DFT-r2SCAN predicts that the (011) surface of Hf3SnN (space group Cmcm) has a work function Φ of 3.6 eV.
r2SCAN+rVV10 predicts that Bi2WO6 (space group Pca21) has a K0 of 63 GPa.
B3LYP gives Y8NbV7O32 (space group I-4) a total magnetic moment per atom of 0.0 μB/atom.
an estimate of Ce³⁺'s light (r2SCAN+U ΔSCF and a learned potential's force constants) predicts that BaHCl3 (space group P2_1/c, #14) has an estimated Stokes shift for trivalent cerium of 0.39 eV and an estimated FWHM of each of the two Ce³⁺ emission bands at 300 K of 241 meV.